crystal	symmetry	method	remark	energy of mixing ΔE_mix (reference states: Rb2MgI4 and Rb2MgCl4, both in space group I4/mmm) [meV/atom]
Rb2MgI2Cl2	I4/mmm	LDA	doubtful: the cell and its end members may not have kept one structure	93.67